Relaxed structures from a DFT study of these cases:
- bulk wurtzite Al0.86Sc0.14N; ordered alloy with zigzag chains of the rarer cation, stress-free
- bulk rock-salt VN; stress-free
- a shorted capacitor of wurtzite Al0.86Sc0.14N (0001) between N-ended VN(111) electrodes; 8 cation planes thick, ordered alloy with zigzag chains of the rarer cation, rock-salt VN strained to fit the film, abrupt single-domain model

They can include metastable forms, forms that only their symmetry keeps from distorting, and reference structures, such as a clean host or a free molecule. Many lattices were held, and may come from another functional. Learned potentials proposed many of the starting structures, and made any amorphous part.

A periodic stack of film and electrode (48 Al, 101 N, 8 Sc and 36 V atoms), relaxed in r2SCAN+rVV10 with its third lattice vector free:
193
Lattice="8.3742 0 0 -4.2013 7.2682 0 0.2 3.9649 31.9344" pbc="T T T"
Al 2.687 2.179 0.064
Al -0.83 6.331 0.226
N 5.605 1.191 1.734
N -0.292 3.194 1.729
N 5.151 4.299 1.804
N 2.064 5.309 1.812
N 2.745 2.401 1.91
N 4.246 7.318 1.883
N -0.764 6.212 2.044
Sc 2.078 0.477 2.303
Al 7.38 1.528 2.339
Al 4.515 2.6 2.412
Al 1.449 3.628 2.41
Al -1.452 4.548 2.447
Al 3.833 5.563 2.397
Al 0.972 6.717 2.438
N 7.347 1.634 4.235
N 4.499 2.553 4.302
N 1.426 3.581 4.307
N -1.501 4.613 4.331
N 3.83 5.464 4.277
N 0.978 6.709 4.328
N -2.002 7.763 4.49
Al 5.643 1.189 4.898
Al 2.715 2.275 4.872
Al -0.337 3.246 4.904
Al 5.102 4.237 4.903
Al 2.068 5.263 4.904
Al -0.824 6.32 4.855
Sc 4.385 7.369 4.854
N 5.639 1.178 6.794
N 2.753 2.387 6.762
N -0.3 3.196 6.795
N 5.131 4.295 6.797
N 2.092 5.299 6.791
N -0.758 6.22 6.753
N 4.326 7.356 6.983
Sc -2.028 7.75 7.289
Al 7.395 1.541 7.409
Al 4.51 2.598 7.379
Al 1.473 3.61 7.373
Al -1.457 4.597 7.368
Al 3.852 5.571 7.399
Al 0.951 6.684 7.365
N 7.341 1.639 9.282
N 4.495 2.556 9.27
N 1.445 3.567 9.272
N -1.491 4.65 9.268
N 3.831 5.466 9.276
N 0.953 6.688 9.269
N -1.95 7.77 9.435
Sc 4.419 7.374 9.784
Al 2.728 2.284 9.862
Al -0.331 3.269 9.868
Al 5.116 4.238 9.865
Al 2.066 5.26 9.869
Al -0.814 6.317 9.862
Al 1.423 8.441 9.868
N 2.754 2.391 11.74
N -0.759 6.218 11.739
N -0.298 3.213 11.768
N 5.142 4.285 11.769
N 2.085 5.3 11.763
N 1.425 8.437 11.772
N 4.338 7.357 11.917
Al 7.403 1.537 12.348
Al 3.857 5.579 12.342
Sc -2.026 7.753 12.26
Al 4.506 2.594 12.362
Al 1.477 3.61 12.353
Al -1.456 4.6 12.358
Al 0.945 6.679 12.353
N 3.833 5.474 14.221
N 3.157 8.904 14.229
N 4.485 2.549 14.263
N 1.453 3.559 14.256
N -1.492 4.664 14.265
N 0.945 6.684 14.257
N -1.937 7.771 14.37
Al -0.33 3.27 14.824
Al 5.103 4.243 14.815
Al 2.074 5.261 14.819
Sc 4.447 7.371 14.753
Al 1.444 8.437 14.814
Al 2.712 2.256 14.876
Al -0.825 6.346 14.879
N -0.31 3.224 16.725
N 5.113 4.273 16.718
N 2.083 5.301 16.707
N 1.463 8.436 16.712
N 2.714 2.362 16.781
N -0.77 6.253 16.783
N 4.329 7.32 16.851
Al 4.517 2.565 17.28
Al 6.883 4.594 17.297
Al 3.829 5.533 17.337
Al 1.01 6.698 17.335
Al 3.236 8.79 17.293
Al 1.431 3.67 17.359
Sc -2.091 7.738 17.559
N 3.514 4.575 19.131
N 0.748 4.441 19.175
N 6.35 4.529 19.192
N 1.977 6.923 19.175
N 3.404 9.265 19.155
N 0.613 9.43 19.16
N 4.94 6.93 19.345
N -0.729 6.97 19.341
N -2.161 9.324 19.344
V 0.538 2.912 20.139
V 0.659 7.883 20.063
V 6.342 3.029 20.182
V 4.795 5.345 20.181
V 3.419 2.976 20.408
V 2.115 5.343 20.366
V -0.579 5.353 20.433
V 3.405 7.629 20.389
V -2.12 7.814 20.404
N 4.877 3.729 21.536
N 7.703 3.683 21.536
N 2.041 8.532 21.515
N 2.045 3.666 21.57
N 3.559 6.104 21.597
N 6.297 6.094 21.609
N 0.686 6.187 21.594
N -0.659 8.56 21.576
N 4.821 8.561 21.597
V 6.266 4.317 22.744
V 2.061 6.801 22.737
V 0.843 4.528 22.777
V 3.37 4.592 22.769
V -0.842 7.034 22.81
V 5.068 7.009 22.811
V -2.119 9.186 22.787
V 0.856 9.4 22.78
V 3.325 9.423 22.787
N -0.695 5.317 23.933
N 3.48 7.745 23.944
N -0.703 10.178 23.938
N 4.887 5.308 23.997
N 0.72 7.756 24.006
N -3.497 10.165 24.009
N 2.092 5.326 24.111
N -2.092 7.761 24.173
N 2.091 10.17 24.157
V 2.161 3.585 25.314
V 4.758 3.727 25.3
V 7.802 3.823 25.302
V 6.315 5.986 25.276
V 0.565 6.165 25.283
V 3.579 6.243 25.296
V 2.143 8.444 25.318
V 4.735 8.605 25.305
V -0.609 8.674 25.287
N 0.716 4.506 26.427
N 3.512 4.545 26.447
N 6.278 4.535 26.41
N 2.072 6.941 26.437
N 4.878 6.903 26.42
N -0.683 6.951 26.382
N -2.13 9.365 26.449
N 0.725 9.351 26.446
N 3.524 9.403 26.459
V -2.08 7.687 27.415
V 2.066 5.334 27.484
V 2.121 10.248 27.482
V 0.875 7.818 27.914
V 4.732 5.335 27.985
V -3.448 10.043 28.034
N -0.671 8.561 28.61
N 4.874 3.685 28.673
N 0.763 6.15 28.73
N 6.214 6.224 28.679
N 2.156 3.632 28.809
N 7.69 3.688 28.781
N 3.47 6.123 28.823
N 2.132 8.546 28.79
N 4.843 8.522 28.804
V -0.736 5.404 29.286
V -0.656 10.009 29.559
V 3.489 7.804 30.028
N 7.541 5.579 31.153
N 3.951 9.249 31.186
N 4.59 6.605 31.258
N 1.803 7.499 31.265
N -1.21 8.743 31.303
N 0.985 10.62 31.329
Sc 0.465 3.949 31.686
Al 5.72 5.125 31.726
Al -0.056 7.268 31.723
N 2.396 4.398 31.847
Al 5.425 8.206 31.846
Al 2.156 9.265 31.863
